DFT results

According to DFT (LDA), RbMgAgTe$_{2}$ (space group I-4m2, no. 119) (uniaxial strain ε = -1% along [001]) has a strain energy E$_{s}$ of 0.357 meV/atom and a tension-positive uniaxial stress of -0.369 GPa. At the DFT (PBEsol) level, BaMgYWO6 (space group Cm) shows a D(E) averaged from about 0.2 eV below to about 0.2 eV above E$_{F}$ of 0.540 states/eV per atom, a Voigt–Reuss–Hill shear modulus of 64.31 GPa, a modulus of elasticity (Hill average) of 168.2 GPa, a ν$_{H}$ of 0.308, an aggregate compressional wave velocity V$_{P}$ of 5.870 km/s and a transverse sound velocity v$_{t}$ of the polycrystalline aggregate of 3.094 km/s.